DFT results

- CO8Si3 [C2], neutral hydrogen interstitial, 24-atom supercell: PBEsol calculated widest gap near the Fermi level 2.932 eV, calculated gap between filled and empty levels 1.541 eV